With LDA, we obtain for the indium aluminum antimonide InAl3Sb4 (R3m, no. 160) a volume of 29.6 Å³/atom.